First-principles data

Calculations on a sheet of Bi2Sb2SeTe5 with DFT-PBEsol yield an electron affinity (EA) of 4.5 eV.